With r2SCAN, we obtain for RbPtF6 (space group R-3m) a length of lattice vector a of 7.682 Å, a lattice constant c of 7.510 Å, a volumetric mass density of 5.122 g/cm3, a mean nearest-neighbour distance of 2.032 Å and an average distance d_avg from Rb to the 12 nearest atoms of 2.972 Å.